{"formula": "diamond-cubic Ge", "sg": "Fd-3m", "case": "Bi on Ge's site next to S on Ge's site, at the measured lattice, charge 0, spin 1/2, about Cs symmetry, nucleus: Ge with 3 Ge at 2.43 to 2.45 Å and 1 Bi at 2.72 Å, 6.18 Å from the atom with the most spin", "xc": "DFT-HSE06", "remark": "this charge is never the stable one; sensitive to the k-mesh; rough, as it's sensitive to the k-mesh; the isotropic part lacks core polarization", "isotropic ⁷³Ge hyperfine constant [MHz]": -26.5, "⁷³Ge dipolar hyperfine constant T (A∥ = a_iso + 2T) [MHz]": -0.90}